Calculated properties

crystal  symmetry  system  functional  remark  result
La2PdAuO6  R-3  -  r2SCAN meta-GGA  -  density 8.364 g/cm³; mean nearest-neighbor separation 2.130 Å; length of lattice vector a 5.907 Å; unit cell dimension c 13.35 Å; average nearest-neighbor distance at the 6-coordinate Au site 2.184 Å
K₃CeP₂S₈  P2₁/c  -  DFT-LDA  -  net spin moment 0.07 μ_B/atom
PbFI  -  sheet  DFT (PBEsol)  -  length of lattice vector a 4.135 Å; mean nearest-neighbor separation 2.801 Å; thickness excluding van der Waals radii 6.133 Å; shortest center-to-vertex distance in the F coordination polyhedron 2.535 Å; longest F bond length in the first coordination shell 2.535 Å
W₄Al₃  I4/mmm  -  r2SCAN meta-GGA  -  density 12.57 g/cm³; mean nearest-neighbor separation 2.709 Å; length of lattice vector a 3.270 Å; unit cell dimension c 20.16 Å; average nearest-neighbor distance at the 9-coordinate W site 2.731 Å
Hf₄Ni₃Zn  P4/mmm  -  HSE03+SOC  -  average volume per atom 16.5 Å³ per atom
Sn3GaN  Cmcm  -  HSE06 hybrid DFT  -  formation energy 0.46 eV/atom
Bi3SbTe3  P21/m  on the lattice of Bi3SbSe3  HSE06 hybrid DFT  -  mean nearest-neighbor separation 2.960 Å; average distance from the Te site to its first coordination shell 3.106 Å
Au₂InBi₂  P6₃/mmc  at 6 GPa  PET-OMat-S (machine-learned potential)  -  average volume per atom 25.0 Å³ per atom
HfZrI4Cl2  C2  +2% biaxial strain in the (001) plane  optB88-vdW  -  strain energy per atom 3.062 meV per atom; ⟨σ_∥⟩ (tension positive) 0.679 GPa
He  Im-3m  at 1.5 GPa  HSE06+D3  doubtful: two programs disagree under rVV10  length of lattice vector a 2.721 Å; mean nearest-neighbor separation 2.357 Å; average nearest-neighbor distance at the 8-coordinate He site 2.357 Å
Y₂Mn₃NiSi₄  P4̄m2  -  SevenNet-l3i5 (machine-learned potential)  -  formation energy -0.70 eV/atom
Al₄B₃As₇  Imm2  -  TASK  -  m_e* 0.29 mₑ